## Ag8Ru8O27 [R3m], neutral O vacancy defect (Vac(O))
r2SCAN meta-GGA results
change of the net moment by a vacancy: 2.09 μB

## Tl3Al5O12 [Ia-3d], neutral O vacancy defect (Vac(O))
r2SCAN meta-GGA results
change of the net moment by a vacancy: 0.00 μB